Simulation summary

- hexagonal CuAl (space group P-6m2): DFT-r2SCAN permittivity at 633 nm (ε1) -10, permittivity at 633 nm (ε2) 36
- tetragonal LaRhAu2 (space group I4/mmm): DFT-r2SCAN mean interband ε2 from 800 to 2500 nm 18
- La5Ru3Ga2 (space group I213): DFT-r2SCAN interband ε2 (0.5 eV) 50, interband ε2 (0.75 eV) 41, interband ε2 (1 eV) 29, interband ε2 (1.25 eV) 30, interband ε2 (1.5 eV) 31, interband ε2 (2 eV) 26
- tetragonal WPd6Cu (space group P4/mmm): DFT-r2SCAN shear modulus 80.4 GPa, Young's modulus 213 GPa, Poisson ratio 0.32, density 12.7 g/cm³, hydrostatic bulk modulus 201 GPa, universal anisotropy index 0.66
- monoclinic Zr2NbSe6 (space group C2/m): r²SCAN+rVV10 (remark: metallic, and in good metals electrons carry most of the heat) bulk over shear modulus 1.95, longitudinal sound speed 3.29 km/s, transverse sound speed 1.82 km/s, mean sound speed 2.03 km/s, Debye temperature 207 K, minimum lattice thermal conductivity 0.45 W/(m K)
- TiPtAl (space group P63/mmc): DFT-r2SCAN formation energy -1.0 eV/atom
- Mg2Cu2Ge (space group C2/c): DFT-r2SCAN plasma frequency 4.94 eV, rms Fermi velocity 7.82 ×10⁵ m/s, resistivity times mean free path 16.6 ×10⁻¹⁶ Ω m², lowest plasma frequency 3.87 eV, highest plasma frequency 5.56 eV, resistivity times mean free path along best axis 13.1 ×10⁻¹⁶ Ω m²
- rhombohedral CaAcAsTe (space group R3m): r²SCAN+rVV10 shifted to the HSE06 gap refractive index at 589 nm (across c) 3.61, refractive index at 589 nm (along c) 3.64
- orthorhombic ScZn2Al (space group Amm2): DFT-r2SCAN calculated band gap 0.0 eV
- rhombohedral Ag3Bi3SnS8 (space group R-3m): r²SCAN shifted to the HSE06 gap with spin–orbit coupling refractive index at 589 nm (across c) 4.57, refractive index at 589 nm (along c) 4.41
- monoclinic BaYCoMnO5 (space group Cm): r²SCAN+U nearest neighbours (Co–O) 1.97 Å, nearest neighbours (Mn–O) 1.98 Å, nearest neighbours (Y–O) 2.37 Å, nearest neighbours (Ba–O) 2.73 Å
- TbPtSn (space group P-62m): DFT-r2SCAN volume 22 Å³/atom